Calculated properties

At the r2SCAN+U+rVV10 level, CsMgMn2I8 (R-3) shows a states at Fermi level with spin-orbit coupling of 0.56 per eV per atom. At the r²SCAN level, Ta2Fe3Rh (P63/mmc) shows a states at Fermi level with spin-orbit coupling of 0.90 per eV per atom and a cohesive energy with spin-orbit coupling of 5.84 eV/atom.